Calculated properties

Formula; Symmetry; System; Functional; Result
rhombohedral NaLuSSe; R-3m; -; PET-OMAD-S (machine-learned potential); ΔE_f -1.43 eV per atom
tetragonal Zn2GeTe4; I-4; -; r2SCAN+rVV10; hole effective mass m_h* harmonically averaged over directions 0.217 m_e
trigonal Ni3IrRu5; P31m; -; DFT (r2SCAN); softest optical mode frequency at q = 0 (negative if unstable) 110.8 cm-1
MgTe; F-43m; +1% uniaxial strain along [110]; PET-OMAD-S (machine-learned potential); "lattice thermal conductivity at room temperature, averaged over x, y and z 9.854 W m⁻¹ K⁻¹; isotopically pure lattice thermal conductivity κ_pure at room temperature, averaged over x, y and z 10.16 W m⁻¹ K⁻¹"